DFT results

Within PBE+D3(BJ), Li4B2O5 in C2/c, No. 15 (remark: doubtful: it includes the strain energy of another functional's geometry) is found to have a formation enthalpy of -2.34 eV per atom.
ordered Hf0.5Ti0.5Ge0.5Si1.5 in C2, No. 5 was studied in r²SCAN, where its formation enthalpy equals -0.44 eV per atom.